Simulation summary

hexagonal AsGa$_2$Ti$_6$ [P-62m] by DFT (r2SCAN) => absorption cross section per particle volume (C$_{abs}$/V) for a small sphere immersed in water, 400 to 700 nm 14 μm²/μm³, absorption cross section per particle volume (C$_{abs}$/V) for a small sphere immersed in water, 700 to 1350 nm 5.0 μm²/μm³